Compound, Symmetry, System, Theory, Remark, top zone-centre optical mode [1/cm]
IrCo₂Cu₂Al₅, "C2/m, #12", -, MACE-MPA-0 (machine-learned potential), without LO-TO splitting, 352
In₄GeBi₂Te, "I4̄2m, #121", -, PET-OMAD-S+D3(BJ) (machine-learned potential), without LO-TO splitting, 224
Zr₂Pd₂InP, "I4̄2d, #122", -, GGA-PBEsol, without LO-TO splitting, 254
ZrAgAl, "Imma, #74", -, PET-MAD-S 1.6 (machine-learned potential), without LO-TO splitting, 380
Ta₅Mo₃N₈, "Amm2, #38", -, MACE-MPA-0 (machine-learned potential), without LO-TO splitting, 576
Mo₄Ag₃O₁₂, "Im3̄, #204", -, SevenNet-0 (machine-learned potential), without LO-TO splitting, 467
KLiTlBi, R3m, -, PBEsol+D3(BJ), doubtful: it relaxed to a cell whose proportions differ from the given one's by over 8%; without LO-TO splitting, 341
PdNiInBi, "P4mm, #99", -, SevenNet-0 (machine-learned potential), without LO-TO splitting, 190
BaPbSn₂O₆, "Amm2, #38", -, SevenNet-l3i5 (machine-learned potential), without LO-TO splitting, 671
RbMgNaTe₂, "I4̄m2, #119", -, GGA-PBEsol, without LO-TO splitting, 243
Ba2PbS3, P-3m1, -, WC, without LO-TO splitting, 238
GeC, P3m1, at 5 GPa, r²SCAN, without LO-TO splitting, 807